First-principles data

With HISS + transition-state theory with a kT/h prefactor, we obtain for a trivalent silicon defect bonded to three Si atoms near the interface of HfO2/SiO2 on Si(001) (0.6 Å into the Si from interface 4, the lower (001) face of Si against SiO2, total charge 0, reaction: Si• + HF → Si-F + H) (remark: one path at one site in one model; the released atom ends up bonded, not free; the reactants have a lower arrangement; not checked against measurements) a log10 of the zero-point-corrected forward rate per second (at 125 °C) of -4.7 and a log10 of the zero-point-corrected forward rate per second (at 400 °C) of 2.7.

With HISS + transition-state theory with a kT/h prefactor, we obtain for a normal Ge–Ge bond close to the interface between a nitrided GeO2 film and a (001)-oriented Ge substrate (1.1 Å into the Ge from interface 2, total charge +1, reaction: Ge-H-Ge → Ge-Ge + H on a nearby anion) (remark: one path at one site in one model; not checked against measurements) a log10 of the zero-point-corrected forward rate per second (at 125 °C) of -11.2 and a log10 of the zero-point-corrected forward rate per second (at 400 °C) of -1.1.

Calculations on a vacant O site near the interface of SiO2 on the (001) surface of Si0.75Ge0.25 strained to Si (0.1 Å into the amorphous SiO2 from interface 1, total charge 0, reaction: Si-Si + HF → Si-F + H-Si) with HISS + transition-state theory with a kT/h prefactor (remark: one path at one site in one model; not checked against measurements) yield a log10 of the zero-point-corrected forward rate per second (at 125 °C) of -8.3, a log10 of the zero-point-corrected forward rate per second (at 400 °C) of 0.6, a log10 of the zero-point-corrected reverse rate per second (at 125 °C) of -27.8 and a log10 of the zero-point-corrected reverse rate per second (at 400 °C) of -10.9.

With RPBE + transition-state theory with a kT/h prefactor, we obtain for oxygen vacancy (V_O) close to the interface between amorphous SiO2 and amorphous InGaZnO4 (model 2) (5.4 Å into the amorphous SiO2 from interface 1, total charge 0, reaction: Si-Si + HCl → Si-Cl + H-Si) (remark: one path at one site in one model; may include a change elsewhere in the stack; not checked against measurements) a log10 of the zero-point-corrected forward rate per second (at 125 °C) of -7.3, a log10 of the zero-point-corrected forward rate per second (at 400 °C) of 1.2, a log10 of the zero-point-corrected reverse rate per second (at 125 °C) of -5.2 and a log10 of the zero-point-corrected reverse rate per second (at 400 °C) of 2.4.

With r2SCAN+rVV10 + transition-state theory with a kT/h prefactor, we obtain for a regular Si-O bond near the interface of SiO2 on the polar faces of 4H-SiC (0.1 Å into the amorphous SiO2 from interface 1, the Si face, (0001), of 4H-SiC against SiO2, total charge 0, reaction: Si-O + H2O → Si-OH + H-O) (remark: one path at one site in one model; the bonds that change differ from those named; more than one step, with one saddle converged; not checked against measurements) a log10 of the zero-point-corrected forward rate per second (at 125 °C) of -53.2, a log10 of the zero-point-corrected forward rate per second (at 400 °C) of -25.9, a log10 of the zero-point-corrected reverse rate per second (at 125 °C) of 10.6 and a log10 of the zero-point-corrected reverse rate per second (at 400 °C) of 11.8.

Calculations on an O₂Si≡Si• centre near the SiO2/Si(110) interface (1.4 Å into the amorphous SiO2 from interface 1, total charge 0, reaction: Si-H + HF → Si-F + H2) with r2SCAN+rVV10 + transition-state theory with a kT/h prefactor (remark: one path at one site in one model; not checked against measurements) yield a log10 of the zero-point-corrected forward rate per second (at 125 °C) of -3.7 and a log10 of the zero-point-corrected forward rate per second (at 400 °C) of 3.3.

Calculations on host O atom near the interface of a-Al2O3 on a-In3GaZn2O8 (0.6 Å into the amorphous In3GaZn2O8 from interface 2, total charge +1, reaction: O-H → H on another O, sought towards the channel's middle) with HISS + transition-state theory with a kT/h prefactor (remark: one path at one site in one model; not checked against measurements) yield a log10 of the zero-point-corrected forward rate per second (at 125 °C) of 10.3, a log10 of the zero-point-corrected forward rate per second (at 400 °C) of 11.6, a log10 of the zero-point-corrected reverse rate per second (at 125 °C) of 5.5 and a log10 of the zero-point-corrected reverse rate per second (at 400 °C) of 8.7.

Calculations on an O vacancy near the interface of amorphous Al2O3 on amorphous InGa3Zn2O8 (1.9 Å into the amorphous Al2O3 from interface 2, total charge +2, reaction: H in the O vacancy + H on a nearby anion → the vacancy + H2) with r2SCAN + transition-state theory with a kT/h prefactor (remark: one path at one site in one model; not checked against measurements) yield a log10 of the zero-point-corrected forward rate per second (at 125 °C) of 0.8, a log10 of the zero-point-corrected forward rate per second (at 400 °C) of 6.0, a log10 of the zero-point-corrected reverse rate per second (at 125 °C) of 5.0 and a log10 of the zero-point-corrected reverse rate per second (at 400 °C) of 8.5.

Calculations on a regular O atom near the interface of amorphous Al2O3 on amorphous InGaZn4O7 (3.0 Å into the amorphous Al2O3 from interface 1, total charge +1, reaction: O-H → H on another O, sought towards the channel's middle) with HSE06 + transition-state theory with a kT/h prefactor (remark: one path at one site in one model; not checked against measurements) yield a log10 of the zero-point-corrected forward rate per second (at 125 °C) of 9.7, a log10 of the zero-point-corrected forward rate per second (at 400 °C) of 11.3, a log10 of the zero-point-corrected reverse rate per second (at 125 °C) of -7.3 and a log10 of the zero-point-corrected reverse rate per second (at 400 °C) of 1.2.

With HISS + transition-state theory with a kT/h prefactor, we obtain for a two-Si-backed N dangling-bond trap near the Si4O5N2-on-Si(001) interface (3.7 Å into the amorphous Si4O5N2 from interface 2, total charge 0, reaction: N-H + H′2 → N-H′ + HH′) (remark: one path at one site in one model; not checked against measurements) a log10 of the zero-point-corrected forward rate per second (at 125 °C) of -31.9, a log10 of the zero-point-corrected forward rate per second (at 400 °C) of -13.4, a log10 of the zero-point-corrected reverse rate per second (at 125 °C) of -29.6 and a log10 of the zero-point-corrected reverse rate per second (at 400 °C) of -12.0.

With r2SCAN + transition-state theory with a kT/h prefactor, we obtain for a near-interface Si dangling bond with two Si and one Ge back-bonds in the HfO2/SiO2/Si-strained Si0.5Ge0.5(001) stack (0.6 Å into the Si0.5Ge0.5 from interface 4, the lower (001) face of Si0.5Ge0.5 against SiO2, total charge 0, reaction: Si• + H2 → Si-H + H) (remark: one path at one site in one model; the released atom ends up bonded, not free; the same calculation in HSE06 missed its lab check) a log10 of the zero-point-corrected forward rate per second (at 125 °C) of 2.3 and a log10 of the zero-point-corrected forward rate per second (at 400 °C) of 6.9.

Calculations on an O vacancy near the interface of monoclinic HfO2(001) on amorphous SiO2 (5.9 Å into the monoclinic HfO2 from interface 1, total charge 0, reaction: among the atoms of the O vacancy + H2, a step that breaks Hf-H, Hf-H and Hf-H and forms Hf-H and Hf-H) with HSE06 + transition-state theory with a kT/h prefactor (remark: one path at one site in one model; a more direct path may be much lower; not checked against measurements) yield a log10 of the zero-point-corrected forward rate per second (at 125 °C) of 10.5 and a log10 of the zero-point-corrected forward rate per second (at 400 °C) of 11.7.